Simulation summary

Co2/H-Si(110), with one H on every top Si atom, best structure found, including reacted configurations | r2SCAN+rVV10 (remark: this method missed its lab check; it reacts with the surface, and a lower structure may well be missing; the reference is hcp Co, though this method puts fcc lower) | E_f/atom, referenced to the bulk metal 1.56 eV